Simulation summary

the gas-phase dissociative ionization e⁻ + BCl2(NC4H8) → BCl2⁺ + NC4H8 + 2 e⁻, ligand: pyrrolidino; r2SCAN-D4//ωB97X-D3(BJ) (remark: not checked against measurements); thermochemical threshold at 0 K 12.47 eV